[DFT (PBE)] LiLa2RuO6 (space group P21/c), (010) surface, 5.8 Å film (remark: not the ground state): EA = 4.18 eV
[DFT (PBE)] GaAlO3 (space group R3c, No. 161), Ti atom occupying a Ga lattice site, site fraction 1/8: substitution energy = -1.82 eV
[revPBE] ordered Ba0.5Sr0.5TiO3 (space group Imm2, No. 44): heat of formation = -2.95 eV/atom
[HSE06 hybrid DFT] WSSe, 2D slab: calculated largest energy gap near the Fermi level = 2.271 eV, calculated electronic gap between occupied and empty levels = 2.271 eV
[HSE06 hybrid DFT] ordered In0.75Ga0.25Sb0.25P0.75 (space group R3m, No. 160): calculated largest energy gap near the Fermi level = 0.716 eV, calculated electronic gap between occupied and empty levels = 0.716 eV
[DFT (PBE)] B2SbP (space group P-4m2, No. 115) (remark: doubtful: it includes the strain energy of another functional's geometry): energy relative to the composition-weighted average of BP and BSb in their F-43m forms = 136.4 meV/atom
[DFT (PBE)] ordered Sn0.5Ge0.25Si0.25O2 (space group P2, No. 3), neutral Sn monovacancy (site 1 of 2), 48-atom supercell: calculated largest energy gap near the Fermi level = 1.899 eV, calculated electronic gap between occupied and empty levels = 0.000 eV
[r2SCAN meta-GGA] Ge2SiC (space group P-4m2, No. 115), P atom occupying a Ge lattice site, site fraction 1/16: density of states N(E) averaged over approximately EF ± 0.4 eV = 0.108 states/eV per atom
[PBE+D3(BJ)] ordered W0.5Mo0.5S1.5Se0.5 (space group Cm, No. 8): calculated largest energy gap near the Fermi level = 0.786 eV, calculated electronic gap between occupied and empty levels = 0.786 eV
[DFT (PBEsol)] TiTaAl4 (space group Amm2), neutral Ti vacancy, 36-atom cell: mean radial shift ⟨Δr⟩ of the defect's first neighbours (negative if inward) = -0.029 angstrom, largest displacement magnitude among host-lattice atoms = 0.057 angstrom
[AM05] WGeSi (space group I4mm, No. 107), neutral Si-on-Ge antisite defect, 27-atom supercell: density of states N(E) averaged over approximately EF ± 0.4 eV = 0.187 states/eV per atom
[PET-OMat-S (machine-learned potential)] TiSi (space group Cmmm), (010) surface, 12.5 Å film: surface formation energy = 1.03 J/m^2
[DFT (PBE)] ZnSiN2 (space group P3m1), (11-20) surface, 9.2 Å film: ionization potential (IP) = 5.13 eV
[PET-OMat-S (machine-learned potential)] GeSi4C (space group Imm2): B0 = 101 GPa
[r2SCAN meta-GGA] C15 ZrV2 (space group Fd-3m), Sc substituting for Zr, 1 in 8: unit-cell edge length a = 7.363 angstrom, average distance from the impurity site to the 16 nearest atoms = 3.161 angstrom, change in cell volume per atom = 1.107 %
[WC] MgIn2As (space group Cm, No. 8): volume = 24.4 Å³/atom
[DFT (PBE)] (11-20) SnSi5 surface (space group P3m1, No. 156), 4.0 Å thick hydrogen-passivated film: nucleus-to-nucleus film thickness excluding hydrogen atoms = 2.191 angstrom, smallest separation between two non-hydrogen atoms = 2.350 angstrom
[PET-OMat-S (machine-learned potential)] (10-10) Pd5Ni surface (space group P-3m1, No. 164), film 9.6 angstroms in thickness: surface formation energy = 1.50 J/m^2
[DFT-LDA] (110) RuIrNiCu surface (space group Pmm2, No. 25), film 6.5 angstroms in thickness: density of states N(E) averaged over approximately EF ± 0.2 eV = 1.250 states/eV per atom
[DFT (PBEsol)] Cr2GaC MAX phase, neutral Ga monovacancy, 32-site supercell, all Δμ = 0 relative to the elemental phases: formation energy E_f = 1.93 eV
[PET-OMat-S+D3(BJ) (machine-learned potential)] ordered In0.5Ga0.5Se (space group P-3m1, No. 164), 2D slab, number of layers: 1: cleavage energy Ecl = 0.30 J/m^2
[HSE06@PBE] GaAlAs2 (space group P3m1), (11-20) surface, 4.0 Å film: calculated band-gap energy = 2.61 eV
[DFT-LDA] SrI2 (space group Pnma, No. 62), S atom occupying an I lattice site (3-fold site), site fraction 1/16: calculated largest energy gap near the Fermi level = 3.478 eV, calculated electronic gap between occupied and empty levels = 0.320 eV
[DFT-LDA] HfZr2S6 (space group P-3m1), (11-20) surface, 4.7 Å film (remark: doubtful: it includes the strain energy of another functional's geometry): surface formation energy = 0.22 J/m^2
[PBE+D3(BJ)] CdI2-type PtSe2, P atom occupying a Se lattice site, site fraction 1/18: substitution energy = 0.22 eV
[BLYP] LaY3Al4O12 (space group Im-3m, No. 229): directionally averaged hole effective mass (harmonic mean) = 0.819 mₑ
[PW91] HfNi2Si2 (space group I4/mmm), Pt substituting for Ni, 1 in 10: density of states N(E) averaged over approximately EF ± 0.4 eV = 0.516 states/eV per atom
[r2SCAN meta-GGA] Li6VBr8 (space group Fm-3m, No. 225): net magnetic moment μ = 0.20 μB/atom
[PET-OMat-S (machine-learned potential)] ordered TiSi0.5Ge0.5 (space group P-6m2, No. 187): isotropic shear modulus μ (Hill approximation) = 36.56 GPa, Hill Young's modulus EH = 97.65 GPa, elastic tensor component C11 = 106.9 GPa, elastic tensor component C12 = 77.74 GPa, elastic tensor component C13 = 106.0 GPa, elastic tensor component C33 = 181.9 GPa
[WC] cubic BaF2 (space group Fm-3m), (111) surface, 3.6 Å film (remark: doubtful): calculated band-gap energy = 6.77 eV [measured: bulk BaF2 (Fm-3m): band gap = 10.5 eV]
[r2SCAN meta-GGA] Li2PtH4 (space group I4/mmm, No. 139), neutral Li monovacancy, 28-site supercell, all Δμ = 0 relative to the elemental phases: formation energy E_f = 4.09 eV
[GFN1-xTB (tight binding)] NbWS2Se2 (space group P3m1, No. 156), neutral S-on-W antisite defect, 24-atom supercell: density of states N(E) averaged over approximately EF ± 0.4 eV = 0.694 states/eV per atom